## bare Ru(0001), reaction Ru(dmbd)(CO)3 → C9H9O3Ru* + H* (by C-H scission; Ru(dmbd)(CO)3 = tricarbonyl(2,3-dimethylbutadiene)ruthenium) at a full inhibitor layer of trimethoxy(propyl)silane (bound by Si(nPr)(OMe)3 → SiC6H15O3* + ½ H2; 1.9 per nm²), 1.57 nm² cell
rev-vdW-DF2//r²SCAN+rVV10 results
remark: not checked against measurements; the inhibitors move aside, over an unknown barrier
reaction energy with the products still adsorbed, referenced to the separated reactants: 0.53 eV

## bare monoclinic HfO2(-111), O atom (in HO2; bonded to H and O, and to Hf of the surface) of reacted H2O2 (split into HO2 (on Hf) and H (on O)), coverage 0.76 per nm²
r²SCAN ΔSCF on r²SCAN+rVV10 geometries results
remark: not checked against measurements; other products may be lower; less sure, as electrons probably drifted into a level that the hole pulls down
ΔBE(O 1s) vs. O bonded to H and O in H2O2(g): -2.11 eV
final-state (screening) part of the O 1s shift (relative to O bonded to H and O in gaseous H2O2): -2.94 eV

## wurtzite GaN with 33.3% In on the cation sublattice, (0001) film, equibiaxial strain -3%, one SQS realization, cell contents Ga32In16N48
LDA results
remark: not checked against measurements
a lattice parameter: 3.170 Å
lattice parameter c: 5.410 Å

## the gas-phase dissociative ionization e⁻ + OBr2 → BrO + Br⁺ + 2 e⁻
ωB97M-V//ωB97X-D3(BJ) results
remark: not checked against measurements
thermochemical reaction threshold ΔE(0 K): 12.94 eV

## Si-Si bond cleavage by aqueous HF2⁻ at SiH2-SiH2 in the SiH2(SiH2)4 ring cluster model of amorphous silicon, associative pathway, 3 additional explicit waters, etchant concentration 1 mol/L
ωB97M-V/C-PCM//B3LYP-D4 results
remark: this method missed its lab check
G_rel of the reactant complex (RC) at 25 °C, with the infinitely separated reactants set to zero: 30.8 kJ/mol
free energy of TS1 with respect to the isolated reactants at 25 °C (Si–F formation with 2 H transfers): 71.7 kJ/mol
relative free energy ΔG of the adduct IM1 at 25 °C (separated reactants taken as zero): 57.0 kJ/mol
Gibbs free energy change at 25 °C from the separated reactants to the second intermediate, with the bond broken and a new group bonded to the central atom: 75.2 kJ/mol
G(product complex) − G(separated reactants) at 25 °C: -67.1 kJ/mol

## hydroxylated monoclinic ZrO2(-111) surface (4.5 bridging OH/nm²), F atom (in C5HF6O2; bonded to C; one of 6 alike) of reacted hexafluoroacetylacetone (enol) (split into C5HF6O2 (on Zr) and H (on O)), areal coverage of 0.75 per square nanometer
r²SCAN on r²SCAN+rVV10 geometries results
remark: other products may be lower
F Bader charge (ground state): -0.68 e
Bader charge on F in the core-hole state, including the charge of the hole: 0.06 e
change in adsorbate Bader electron population from the ground state to the core-hole state (overestimates electron transfer): 0.08
highest minus lowest initial-state F 1s core-level shift (CLS) among like atoms: 0.33 eV

## NH3* → NH2* + H* on Mo(110) precovered with 3.6 Br/nm², 1.12 nm² of surface per periodic cell
r²SCAN+rVV10//rev-vdW-DF2 results
remark: not checked against measurements
reaction energy at infinite separation of the adsorbed species: -0.86 eV

## low-density a-InGaZnO4 (ρ = 4.75 g/cm³), O atom (bonded to 1 In and 2 Ga at 1.81 to 2.21 Å), pristine, quenched model 1
r²SCAN results
remark: such values missed their lab check; a learned potential made the glass
¹⁷O C_Q: 5.08 MHz
η (EFG): 0.65

## gas-phase reaction Nb(NH2)3⁻ → Nb(NH2)2 + NH2⁻
ωB97M-V//ωB97X-D3(BJ) results
remark: not checked against measurements; a ground state's spin is unsure
dissociation energy at 0 K: 3.38 eV

## Ta4N5 (#87), copper interstitial defect (Cu_i)
PBEsol on r²SCAN geometries results
remark: not checked against measurements
dissolution energy of Cu, referenced to bulk Cu: 2.41 eV

## amorphous Al2O3 with 7.2×10¹⁴ OH/cm², reaction O-H* + AlMe3 → O-AlMe2* + CH4 (AlMe3 = trimethylaluminium) at a full inhibitor layer of acetic acid (bound by AcOH + OH* → C2H3O2* + H2O; 5.4 per nm²), less one molecule per cell,, cell footprint 1.11 nm²
r²SCAN+rVV10 results
remark: an unconfirmed saddle; one patch of a glass that a learned potential made; the reference layer relaxed to a lower form; the slab has a lower form
QTAIM charge of the reacting O atom at the transition state: -1.58 e
QTAIM charge of the reacting H atom at the transition state: 0.42 e
QTAIM charge of the reacting Al atom at the transition state: 2.43 e
QTAIM charge of the reacting C atom at the transition state: -0.64 e

## Mo(NtBu)2(NMe2)2 adsorbed on amorphous Si3N4 with 4.3 NH2 and 4.3 NH per nm², adsorbed without dissociation, 0.43/nm²
HSE06-D3//r²SCAN+rVV10 results
remark: not checked against measurements; partly dissociated, with a bond stretched by over 18%; one small patch, and a learned potential made the glass; the surface is metastable, as it has a lower form; a bond of the surface opens
E_slab+ads − E_slab − E_ads,free: -1.41 eV

## adsorbed atomic H on Al/Sc-terminated, (111)-oriented Al3Sc predosed with N to a coverage of 13.8 × 10¹⁴ atoms/cm², 1.16 nm² of surface per periodic cell
rev-vdW-DF2 results
remark: the surface itself rearranges; the layer rearranges into a lower form than its reference; the layer is metastable
net charge of the adsorbed species by Bader analysis: -0.81 e
work-function difference between the surface with and without the adsorbate: -0.14 eV
highest harmonic vibrational frequency of the adsorbate: 1304 1/cm

## adsorbate-free W (110) facet, surface W atom (bonded to H and 10 W, and to C of the adsorbate; 0.1 Å above the adsorbate-free surface's top heavy atom) beside intact adsorbed SiMe3(NHSiMe3), areal coverage of 0.88 per square nanometer
r²SCAN ΔSCF on r²SCAN+rVV10 geometries results
remark: its lab check passed, but had no case like this; at best metastable, as a reacted form is lower
Fermi-referenced W 4f7/2 XPS binding energy calibrated to a single measured peak: 31.21 eV
W 4f7/2 CLS relative to the substrate component: -0.18 eV
initial-state component of the W 4f7/2 binding energy shift with respect to the substrate line: 0.00 eV
final-state contribution to the W 4f7/2 core-level shift relative to the substrate peak: -0.18 eV

## gaseous NiCl2(NHMe2), name: dichloro(dimethylamine)nickel
ωB97M-V without VV10//ωB97X-D3(BJ) results
molecular dipole moment: 5.41 D

## amorphous Ta2O5 with 4.7×10¹⁴ OH/cm², reaction O-H* + Ru(tmm)(CO)3 → O-Ru(CO)3(tmm·H)* (Ru(tmm)(CO)3 = tricarbonyl(trimethylenemethane)ruthenium) at a full inhibitor layer of acetylacetone (enol) (bound by Hacac + OH* → C5H7O2* + H2O; 3.1 per nm²), less one molecule per cell,, 1.27 nm² surface unit cell, gas-phase pressure of 10 Pa
transition-state theory on optB88-vdW//r²SCAN+rVV10 results
remark: not checked against measurements; one patch of a glass that a learned potential made; the product can fall back, so it assumes a further step that takes 1 s; the slab has a lower form; with estimated vibrations
log10 of the site-normalised net rate (s⁻¹) at 150 °C, parallel reactions not considered: -6.5
log10 of the site-normalised net rate (s⁻¹) at 250 °C, parallel reactions not considered: -8.0
log10 of the site-normalised net rate (s⁻¹) at 350 °C, parallel reactions not considered: -9.0

## HfF4 (100) surface, reaction HfI3* + F* + SiI4(g) → HfI4* + SiFI3(g) at a top Hf atom (originally bonded to 6 F), simulation cell with a 1.52 nm² cross-section parallel to the surface
RPBE//r²SCAN+rVV10 results
remark: not checked against measurements
reaction energy of the ligand uptake step: 0.04 eV

## substitutional Pt impurity at a lattice site 4.3 Å beneath the (111) surface of Rh
BEEF-vdW on rescaled rev-vdW-DF2 geometries results
remark: the same calculation in rev-vdW-DF2 missed its lab check on pure metals
formation energy of substitutional Pt on the Rh site (referenced to the elemental solids): -0.05 eV

## AlN (#186), brittle cleavage along a (10-10) sheet of Sc solutes occupying Al lattice sites, wurtzite-type, 1 Sc per 4 planar primitive cells (1.62 at./nm²), electrically neutral cell, fracture through the 1.79 Å gap between atomic planes, Al and N in the outermost layer of each face
r²SCAN results
remark: on a k-mesh that may miss the band edges
calculated band gap at a rigid opening of 0.25 Å: 4.62 eV
calculated band gap at a rigid opening of 0.45 Å: 4.31 eV
calculated band gap at a rigid opening of 0.65 Å: 3.94 eV
calculated band gap at a rigid opening of 0.9 Å: 3.35 eV
calculated band gap at a rigid opening of 1.4 Å: 2.42 eV
calculated band gap at a rigid opening of 2.2 Å: 1.75 eV

## Ca-Hf codoped zincblende GaN with 4.17% and 4.17% of the cations replaced, respectively, fully relaxed, single Ga44Ca2Hf2N48 SQS
LDA results
remark: not checked against measurements
a lattice parameter: 4.503 Å

## ZnO (#186), I substituting for O at a prismatic stacking fault (PSF) on (11-20), displacement vector 1/2[1-101], charge state +1
r²SCAN results
Q_Bader(I), site nearest the fault plane: -0.44 e
d_min(I–X) at the site nearest the fault plane, X = any neighboring atom: 2.586 Å
Bader charge on I in the bulk-like region far from the fault: -0.40 e
nearest-neighbor distance of I far from the fault: 2.582 Å

## gaseous MoOCl⁻, triplet, anion of: chlorooxomolybdenum
PBE0-D3(BJ)//ωB97X-D3(BJ) results
remark: a ground state's spin is unsure
quintet-state electronic energy with respect to the triplet state: -0.09 eV

## surface-bound SiH2Cl2 on (210)-oriented TiSi (silicon termination, axial lengths b < c < a)
optB88-vdW//rev-vdW-DF2 results
remark: the same calculation in rev-vdW-DF2 missed its lab check on binding energies
free energy of adsorption with harmonic vibrational contributions at 200 °C and 10 Pa: -0.18 eV
free energy of adsorption with harmonic vibrational contributions at 300 °C and 10 Pa: 0.08 eV
free energy of adsorption with harmonic vibrational contributions at 400 °C and 10 Pa: 0.34 eV

## the gas-phase dissociative ionization e⁻ + LaCl2(NMe2) → LaCl2⁺ + NMe2 + 2 e⁻
B2GP-PLYP-D3(BJ)//ωB97X-D3(BJ) results
remark: not checked against measurements
thermochemical reaction threshold ΔE(0 K): 9.68 eV

## P42/nmc tetragonal Hf0.5Zr0.5O2, Al on 6.25% of cation sites, compensating O vacancies on 1.56% of O sites, film constrained in plane to the (001) net of the polar phase, biaxially strained by -3%, own lowest-energy orientation, alloy modeled by one Hf15Zr15Al2O63 SQS
GGA-PBEsol results
remark: not checked against measurements; the tetragonal cell is distorted, and is tetragonal only on average
shortest pseudocubic lattice parameter: 4.864 Å
length of the middle pseudocubic axis: 5.073 Å
long-axis lattice parameter of the pseudocubic cell: 5.249 Å

## strontium-doped HfO2 in the polar Pca2_1 phase, Sr on 3.12% of cation sites with compensating V_O on 1.56% of O sites, (111) film, 0% biaxial strain, one Hf31SrO63 SQS, lowest-barrier unconstrained switching path found, 32 f.u.
HSE06 on r²SCAN+rVV10 geometries results
calculated band-gap energy (at the transition state): 5.41 eV

## WSi2 (#139), C11b, tension ∥ [101], all other σij = 0
r²SCAN results
Cauchy stress at 1% tensile strain: 5.23 GPa
Cauchy stress at 2.5% tensile strain: 12.4 GPa
Cauchy stress at 5% tensile strain: 22.4 GPa
Cauchy stress at 7.5% tensile strain: 29.9 GPa
Cauchy stress at 10% tensile strain: 35.2 GPa

## adsorbate-free Co (0001) facet, Cl atom (in Cl2Si; bonded to Si, and to Co of the surface) of reacted SiHCl3 (split into Cl2Si (on Co), H (on Co) and Cl (on Co)), areal coverage of 1.19 per square nanometer
RPBE ΔSCF on r²SCAN+rVV10 geometries results
remark: its lab check passed, but had no case like this; other products may be lower
Fermi-referenced Cl 2p3/2 XPS binding energy calibrated to a single measured peak: 198.82 eV

## gaseous Sb(SiMe3)⁻, doublet, anion of: (trimethylsilyl)antimony
ωB97X-D3(BJ) results
d(Sb–Si): 2.486 Å

## O vacancy filled by one H in amorphous In-Ga-Zn oxide, In:Ga:Zn atomic ratio 2:1:1, q = 0, H–Zn = 1.67 Å, H–In = 1.83 Å, nearest O at 2.32 Å from H
r²SCAN results
remark: a learned potential made the glass
Bader net charge on hydrogen: -0.46 e

## amorphous SiOₓ with x = 1.75 (modelled as Si40O70), reaction Si-Si + H2O → Si-OH + H-Si of one molecule with one Si-Si bond, at one 2.35 Å bond picked for a low product and as typical, with the attacked Si bonded to 3 O and 1 Si, and the leaving Si to 3 O and 1 Si at angles of 102°, 103° and 132° to the bond
transition-state theory on r²SCAN+rVV10 results
remark: not checked against measurements; the glass is a bond-switching model; other bonds change too; no tunnelling or back reaction
log10 of the pre-exponential factor in s⁻¹ at 25 °C, including the zero-point contribution: 13.4
log₁₀ k (k in s⁻¹, from the reactant complex, 400 °C): -5.7
log10(r/s⁻¹) for the per-bond rate r at 400 °C and an equilibrium gas pressure of 1 bar: -8.2
log10 of the pre-exponential factor in s⁻¹ at 400 °C, including the zero-point contribution: 12.3
log₁₀ k (k in s⁻¹, from the reactant complex, 900 °C): 1.6
log10(r/s⁻¹) for the per-bond rate r at 900 °C and an equilibrium gas pressure of 1 bar: -2.5

## HfZrO4 (Pc), W on Hf's site next to a vacancy of Hf, polar orthorhombic phase, Hf and Zr in alternate (001) planes, charge -2, atom: O with 1 W at 1.77 Å and 1 Zr at 2.29 Å, 1.8 Å from the defect
r²SCAN results
net Bader charge on O in the ground state: -1.00 e
change in O Bader charge relative to the perfect crystal: 0.32 e